First-principles data

formula	symmetry	system	theory	result
stannite Cu2ZnSiTe4	-	-	r²SCAN, harmonic	r2SCAN wavenumber of the lowest Γ-point optical phonon (negative when imaginary) 57 cm^-1; highest Γ-point phonon frequency without LO-TO splitting (r2SCAN) 347 cm^-1; minimum r2SCAN phonon frequency at cell-doubling zone-boundary points (negative if imaginary) 41 cm^-1; most negative vibrational frequency with the r2SCAN meta-GGA (0 if all frequencies are real) 0 cm^-1; maximum phonon frequency (r2SCAN) 353 cm^-1; average phonon frequency (r2SCAN) 146 cm^-1
TmAgTe2	P-3m1	-	r²SCAN+rVV10, harmonic	r2SCAN wavenumber of the lowest Γ-point optical phonon (negative when imaginary) 51 cm^-1; highest Γ-point phonon frequency without LO-TO splitting (r2SCAN) 145 cm^-1; minimum r2SCAN phonon frequency at cell-doubling zone-boundary points (negative if imaginary) 29 cm^-1; most negative vibrational frequency with the r2SCAN meta-GGA (0 if all frequencies are real) 0 cm^-1; maximum phonon frequency (r2SCAN) 166 cm^-1; average phonon frequency (r2SCAN) 90 cm^-1
orthorhombic Hf3ZnO	Cmcm, No. 63	-	r²SCAN+rVV10, harmonic	r2SCAN wavenumber of the lowest Γ-point optical phonon (negative when imaginary) 81 cm^-1; highest Γ-point phonon frequency without LO-TO splitting (r2SCAN) 443 cm^-1; minimum r2SCAN phonon frequency at cell-doubling zone-boundary points (negative if imaginary) 44 cm^-1; most negative vibrational frequency with the r2SCAN meta-GGA (0 if all frequencies are real) 0 cm^-1; maximum phonon frequency (r2SCAN) 443 cm^-1; average phonon frequency (r2SCAN) 190 cm^-1
monoclinic Cs2Bi4Se7	P21/m, No. 11	-	r²SCAN+rVV10, harmonic	r2SCAN wavenumber of the lowest Γ-point optical phonon (negative when imaginary) 25 cm^-1; highest Γ-point phonon frequency without LO-TO splitting (r2SCAN) 183 cm^-1; minimum r2SCAN phonon frequency at cell-doubling zone-boundary points (negative if imaginary) 13 cm^-1; most negative vibrational frequency with the r2SCAN meta-GGA (0 if all frequencies are real) 0 cm^-1; maximum phonon frequency (r2SCAN) 185 cm^-1; average phonon frequency (r2SCAN) 94 cm^-1
rhombohedral Ba9Sc2Si6O24	R-3, No. 148	-	r²SCAN, harmonic	r2SCAN wavenumber of the lowest Γ-point optical phonon (negative when imaginary) 50 cm^-1; highest Γ-point phonon frequency without LO-TO splitting (r2SCAN) 1007 cm^-1; minimum r2SCAN phonon frequency at cell-doubling zone-boundary points (negative if imaginary) 34 cm^-1; most negative vibrational frequency with the r2SCAN meta-GGA (0 if all frequencies are real) 0 cm^-1; maximum phonon frequency (r2SCAN) 1062 cm^-1; average phonon frequency (r2SCAN) 374 cm^-1
monoclinic La7LuCu16O32	C2, No. 5	element: Lu	harmonic phonons (r²SCAN, with PBEsol+U's Born charges)	r2SCAN wavenumber of the lowest Γ-point optical phonon (negative when imaginary) 70 cm^-1; highest Γ-point phonon frequency without LO-TO splitting (r2SCAN) 626 cm^-1; minimum r2SCAN phonon frequency at cell-doubling zone-boundary points (negative if imaginary) 40 cm^-1; most negative vibrational frequency with the r2SCAN meta-GGA (0 if all frequencies are real) 0 cm^-1; maximum phonon frequency (r2SCAN) 629 cm^-1; average phonon frequency (r2SCAN) 328 cm^-1
cubic Sc3SnN	Pm-3m, No. 221	-	r²SCAN, harmonic	r2SCAN wavenumber of the lowest Γ-point optical phonon (negative when imaginary) 153 cm^-1; highest Γ-point phonon frequency without LO-TO splitting (r2SCAN) 478 cm^-1; minimum r2SCAN phonon frequency at cell-doubling zone-boundary points (negative if imaginary) 76 cm^-1; most negative vibrational frequency with the r2SCAN meta-GGA (0 if all frequencies are real) 0 cm^-1; maximum phonon frequency (r2SCAN) 478 cm^-1; average phonon frequency (r2SCAN) 239 cm^-1
monoclinic AgSn2Sb3	Cc, No. 9	-	r²SCAN+rVV10, harmonic	r2SCAN wavenumber of the lowest Γ-point optical phonon (negative when imaginary) 27 cm^-1; highest Γ-point phonon frequency without LO-TO splitting (r2SCAN) 187 cm^-1; minimum r2SCAN phonon frequency at cell-doubling zone-boundary points (negative if imaginary) 24 cm^-1; most negative vibrational frequency with the r2SCAN meta-GGA (0 if all frequencies are real) 0 cm^-1; maximum phonon frequency (r2SCAN) 189 cm^-1; average phonon frequency (r2SCAN) 114 cm^-1
orthorhombic Ta4GaC2	Cmcm, No. 63	-	r²SCAN, harmonic	r2SCAN wavenumber of the lowest Γ-point optical phonon (negative when imaginary) 63 cm^-1; highest Γ-point phonon frequency without LO-TO splitting (r2SCAN) 677 cm^-1; minimum r2SCAN phonon frequency at cell-doubling zone-boundary points (negative if imaginary) 38 cm^-1; most negative vibrational frequency with the r2SCAN meta-GGA (0 if all frequencies are real) 0 cm^-1; maximum phonon frequency (r2SCAN) 677 cm^-1; average phonon frequency (r2SCAN) 289 cm^-1
rhombohedral Sc3AsTe2	R-3m, No. 166	-	r²SCAN+rVV10, harmonic	r2SCAN wavenumber of the lowest Γ-point optical phonon (negative when imaginary) 102 cm^-1; highest Γ-point phonon frequency without LO-TO splitting (r2SCAN) 255 cm^-1; minimum r2SCAN phonon frequency at cell-doubling zone-boundary points (negative if imaginary) 55 cm^-1; most negative vibrational frequency with the r2SCAN meta-GGA (0 if all frequencies are real) 0 cm^-1; maximum phonon frequency (r2SCAN) 255 cm^-1; average phonon frequency (r2SCAN) 163 cm^-1
trigonal ScInTe3	P3m1, No. 156	-	r²SCAN+rVV10, harmonic	r2SCAN wavenumber of the lowest Γ-point optical phonon (negative when imaginary) 25 cm^-1; highest Γ-point phonon frequency without LO-TO splitting (r2SCAN) 241 cm^-1; minimum r2SCAN phonon frequency at cell-doubling zone-boundary points (negative if imaginary) 16 cm^-1; maximum phonon frequency (r2SCAN) 248 cm^-1; average phonon frequency (r2SCAN) 120 cm^-1; r2SCAN ratio of the top to the bottom of the first phonon gap (1 if gapless) 1.17
tetragonal TaTe4	P4/ncc, No. 130	-	r²SCAN+rVV10, harmonic	r2SCAN wavenumber of the lowest Γ-point optical phonon (negative when imaginary) 23 cm^-1; highest Γ-point phonon frequency without LO-TO splitting (r2SCAN) 185 cm^-1; minimum r2SCAN phonon frequency at cell-doubling zone-boundary points (negative if imaginary) 12 cm^-1; most negative vibrational frequency with the r2SCAN meta-GGA (0 if all frequencies are real) 0 cm^-1; maximum phonon frequency (r2SCAN) 187 cm^-1; average phonon frequency (r2SCAN) 116 cm^-1